Compound; Case; Method; Remark; Migration barrier in the easiest direction minus the bulk's [eV]; Migration barrier in the easiest direction minus the bulk's, plus the segregation energy [eV]
diffusion of the pair of substitutional S and a vacancy on Ru sites along the coincidence interface of RuAl(110) with Si-terminated 3C-SiC(111); periodic interface cell with 13:20 surface cells, 16.1° between the lattices, SiC strain 0.8% × -1.3%; DFT-PBEsol; "the same calculation in r2SCAN missed its lab check; an idealized interface; the defect's lowest form includes an antisite, and might come apart; a path might leave an antisite behind"; 1.74; 0.52
interstitial Cu diffusion along the (10-12) twin boundary in WC-type TaN; -; DFT (r2SCAN); "not checked against measurements; a path might leave an antisite behind"; -3.81; -9.02